[LAK on r²SCAN geometries] amorphous In-Zn-O with In:Zn = 1:3, Zn atom (bonded to 4 O at 1.92 to 2.01 Å), pristine, quenched model 1 (remark: such values missed their lab check; a learned potential made the glass; the sign means little, as η is near 1): ⁶⁷Zn C_Q = -10.9 MHz
[LAK on r²SCAN geometries] amorphous In-Zn oxide (In:Zn = 5:1), O atom (bonded to 3 In and 1 Zn at 2.11 to 2.26 Å), defect-free, quenched sample 2 (remark: such values missed their lab check; a learned potential made the glass): ¹⁷O C_Q = -1.31 MHz
[r²SCAN] missing oxygen atom near the interface of o-Hf₀.₅Zr₀.₅O₂(100) on a-SiO₂, site bonded to 2 Hf and 1 Zr, 1.8 Å on the orthorhombic Hf₀.₅Zr₀.₅O₂ side of interface 1 (remark: one site in one model; the defect moves or rebonds away from this site; the same calculation in HSE06 missed its lab check): Et − EV (+2/0, o-Hf₀.₅Zr₀.₅O₂) = 4.20 eV
[ωB97M-V//ωB97X-D3(BJ)] polar dissociation of an isolated ReF₃ molecule to ReF₂⁺ and F⁻ by electron impact (remark: not checked against measurements): Eth (thermochemical, 0 K) = 10.57 eV
[r²SCAN+rVV10] bare Ru(0001) slab, C atom (bonded to O and Co, and to 3 Ru of the surface; one of 2 alike) of intact adsorbed CoCp(CO)2, adsorbate coverage of 0.99 per nm² (remark: at best metastable, as a reacted form is lower): d_C-O = 1.25 angstrom, d_C-Co = 1.89 angstrom, minimum C–Ru bond distance to the substrate = 2.12 angstrom, longest adsorbate–surface C–Ru bond = 2.17 angstrom, z coordinate relative to the highest non-hydrogen atom of the slab without adsorbate = 1.5 angstrom
[r²SCAN] amorphous In-Ga-Zn oxide (In:Ga:Zn = 3:1:2), O atom (bonded to 2 In, 1 Ga and 2 Zn; to 2 In, 1 Ga and 1 Zn without the defect; 2.86 Å from the defect) at interstitial H (charge -1; as H on metal; nearest metals Ga at 1.6 Å, Zn at 2.1 Å, In at 3.1 Å, Zn at 3.2 Å and In at 3.3 Å) (remark: not checked against measurements; a learned potential made the glass; usually not the lowest form at this charge; includes a lasting rearrangement of the glass; without the cell's charged background, about 0.2 eV higher per unit of positive charge; with the core hole its sign may differ): initial-state chemical shift of the O 1s binding energy from its mean in the defect-free film = 0.24 eV, initial-state O 1s core-level binding energy shift relative to the same atom in the defect-free structure = -0.15 eV
[ωB97X-D3(BJ)] gaseous PbOCl⁺, singlet, rearranged, cation of: chlorooxolead: Hirshfeld atomic charge of Pb = 1.08 e, Hirshfeld atomic charge of O = -0.25 e, Hirshfeld atomic charge of Cl = 0.17 e
[ωB97X-D3(BJ)] gaseous AlH(OH)2⁻, doublet, anion of: hydridodihydroxoaluminium (remark: the ion is at best metastable): ZPE = 0.878 eV, lowest harmonic frequency = 128 cm⁻¹, highest normal-mode frequency (harmonic) = 3930 cm⁻¹
[RPBE-D3//r²SCAN+rVV10] SiH3(NMe2) adsorbed on bare Cu2O(111), coverage 0.81 per nm², reacted: split into SiC2H8N (on Cu and O) and H (on Cu), 1 Si-H bond opened (remark: not checked against measurements; other products may be lower): reactive adsorption energy E_ads vs. gas-phase adsorbate (more negative = stronger binding) = -2.87 eV
[r²SCAN+rVV10] vacancy-compensated Sc-doped Pca2₁ Hf₀.₅Zr₀.₅O₂, Sc on 6.25% of cation sites and vacancies on 1.56% of O sites, (111) layer under equibiaxial strain of -1%, one Hf₁₅Zr₁₅Sc₂O₆₃ special quasi-random cell, domain-wall-free switching with interchange of spacer and polar sublayers: V‡ per cation site = 33.19 Å³, calculated bandgap energy (at the transition state) = 4.31 eV
[ωB97M-V//r²SCAN+rVV10] 2×1-reconstructed Si(001), otherwise H-terminated, reaction BH2* + H* → BH* + H2(g) (elimination from an adsorbed fragment; the group's H leaves with the other site's H) at the two atoms of one dimer (Si-BH2 and Si-H), periodic surface cell, 2.36 nm² (remark: not checked against measurements): best-site reaction energy, products separated = 1.77 eV
[r²SCAN + Landauer transport] O occupying an interstitial site at an asymmetric Σ = 75 grain boundary (52.2°, boundary planes (3 4̄ 0) and (2 1̄1 10)) in CsCl-type NiAl, MLFF-screened site, rank 2 out of 141 counting from the most stable, areal solute concentration 0.81 atoms/nm² (remark: this method missed its lab check on pure metals' clean boundaries; may depend on the cell's size; may not be converged): excess specific resistance relative to the clean boundary = 0.095 fΩ m², RA = 0.817 fΩ m², R̄ (incident from (3 4̄ 0) grain) = 45.5 %, R̄ (incident from (2 1̄1 10) grain) = 46.0 %, Landauer conductance divided by cross-sectional area = 0.5594 ×10¹⁵ S/m²
[GGA-PBEsol] cubic Ta in Im3̄m, Si_Ta at the 1/2⟨111⟩ screw dislocation, slip vector 1/2⟨111⟩, line sense along ⟨111⟩, one defect per 8.5 Å of dislocation length: distance between Si and its closest neighboring atom at the core = 2.7 angstrom, net charge of Si at the dislocation core from Löwdin population analysis = -0.31 e, distance of the lowest-energy site from the dislocation core centre = 3.1 angstrom, excess Voronoi cell volume at its preferred segregation site in the solute-free core = 0.6 %
[PBEsol ΔSCF on r²SCAN geometries] monoclinic HfO2 in P21/c, As on O's site, charge -1, on the O site with 3 Hf at 2.04 to 2.14 Å, atom: As with 5 Hf at 2.43 to 3.07 Å and 8 O at 2.73 to 3.07 Å, part of the defect (remark: such values missed their lab check): As 3d binding energy minus that of arsenic substituting for hafnium in charge state +1 = -6.03 eV
[r²SCAN+rVV10] GaSb, N at an interstitial site (remark: a lower state may be missing): number of unpaired spins in charge state 0 = 1, number of unpaired spins in charge state -1 = 0.0
[r²SCAN+rVV10] wurtzite AlN with 8.33% Ca and 8.33% Ge on the cation sublattice, fully relaxed Al₄₀Ca₄Ge₄N₄₈ supercell, one special quasi-random structure: average effective coordination number of N = 3.7, average bond length lav of N = 1.899 angstrom